{"formula": "Sc4Y3N7", "sg": "R3m", "xc": "DFT-PBEsol", "energy of formation [eV/atom]": -1.92}
{"formula": "YNi3Zn2", "sg": "P6/mmm", "xc": "DFT (LDA)", "energy of formation [eV/atom]": -0.42}
{"formula": "PbSi4C5", "sg": "R3m", "xc": "DFT (LDA)", "remark": "doubtful: it includes the strain energy of another functional's geometry", "energy of formation [eV/atom]": 0.25}
{"formula": "Li2ZnIn2Se4S", "sg": "Cm", "xc": "DFT-r2SCAN", "energy of formation [eV/atom]": -1.02}
{"formula": "TaPd6Sb", "sg": "P4/mmm", "xc": "DFT-r2SCAN", "energy of formation [eV/atom]": -0.40}
{"formula": "ScAu4Sn", "sg": "F-43m", "xc": "optB88-vdW", "energy of formation [eV/atom]": -0.23}
{"formula": "ZrVSe4", "sg": "C2/m", "xc": "optB86b-vdW", "remark": "doubtful: it includes the strain energy of another functional's geometry", "energy of formation [eV/atom]": -0.97}
{"formula": "MgRuSi2O6", "sg": "C2/m", "xc": "DFT-HSE06", "energy of formation [eV/atom]": -2.09}
{"formula": "GaAl2B2N5", "sg": "Imm2", "xc": "SCAN", "remark": "doubtful: it includes the strain energy of another functional's geometry", "energy of formation [eV/atom]": -1.11}
{"formula": "RePt8", "sg": "I4/mmm", "xc": "DFT (LDA)", "remark": "doubtful: it includes the strain energy of another functional's geometry", "energy of formation [eV/atom]": -0.04}
{"formula": "Cd2ZrO4", "sg": "Pbam", "xc": "r2SCAN+D3(BJ)-ATM", "energy of formation [eV/atom]": -2.29}
{"formula": "HfTi2N", "sg": "Cmmm", "xc": "DFT-PBEsol", "energy of formation [eV/atom]": -1.11}
{"formula": "ordered Cs1.5RbLi0.5Sb", "sg": "R-3m", "xc": "DFT-PBEsol", "energy of formation [eV/atom]": -0.44}
{"formula": "InGa2B2As5", "sg": "Imm2", "xc": "DFT (LDA)", "remark": "doubtful: it includes the strain energy of another functional's geometry", "energy of formation [eV/atom]": -0.05}
{"formula": "Al4P3N", "sg": "R3m", "xc": "PET-MAD-S 1.6 (machine-learned potential)", "energy of formation [eV/atom]": -0.70}
{"formula": "FeGaSn", "sg": "F-43m", "xc": "DFT-PBEsol", "remark": "not the ground state; doubtful", "energy of formation [eV/atom]": 0.07}
{"formula": "HfTiNbIn", "sg": "P4mm", "xc": "DFT-PBEsol", "energy of formation [eV/atom]": -0.16}
{"formula": "RbO4Cl", "sg": "I-42m", "xc": "MACE-MPA-0 (machine-learned potential)", "energy of formation [eV/atom]": -0.82, "experiment": "RbO4Cl (Pnma): formation enthalpy -0.7552 eV/atom (298 K)"}
{"formula": "Y3LiCu2", "sg": "P4/mmm", "xc": "DFT-r2SCAN", "energy of formation [eV/atom]": -0.13}
{"formula": "Ca3Ga2As4", "sg": "C2/c", "xc": "PBEsol+D3", "energy of formation [eV/atom]": -0.89}
{"formula": "CaZn3Ga", "sg": "I4mm", "xc": "DFT-PBEsol", "energy of formation [eV/atom]": -0.30}
{"formula": "Cd5HgTe6", "sg": "P3m1", "xc": "DFT-PBEsol", "energy of formation [eV/atom]": -0.34}
{"formula": "Sc2ZrZn3", "sg": "P4/mmm", "xc": "DFT-HSE06", "remark": "doubtful: it includes the strain energy of another functional's geometry", "energy of formation [eV/atom]": -0.36}
{"formula": "MgZr2Al", "sg": "P4/mmm", "xc": "MS2", "remark": "doubtful: it includes the strain energy of another functional's geometry", "energy of formation [eV/atom]": -0.20}